With r2SCAN shifted to the HSE06 gap, we obtain for Mg$_3$InGaO$_6$ (R3m) a refractive index at long wavelengths of 1.77, an electronic permittivity of 3.14, a refractive index at 589 nm of 1.80, a birefringence at long wavelengths of 0.025, a birefringence at 589 nm of 0.025 and a Abbe number of 35.

Calculations on EuYCl4 (C2/c) with r2SCAN+rVV10 yield a nearest neighbours (Y–Cl) of 2.81 Å and a nearest neighbours (Eu–Cl) of 2.92 Å.

With r2SCAN+rVV10 shifted to the HSE06 gap, we obtain for C$_6$H$_6$CuN$_2$O$_4$ (C2/c) a refractive index at long wavelengths of 1.73, an electronic permittivity of 2.99, a refractive index at 589 nm of 1.76, a birefringence at long wavelengths of 0.169, a birefringence at 589 nm of 0.179 and a Abbe number of 29.

Calculations on YbBi$_2$O$_4$I (P4/mmm) with r2SCAN shifted to the HSE06 gap yield a refractive index at 589 nm (across c) of 2.42 and a refractive index at 589 nm (along c) of 2.34.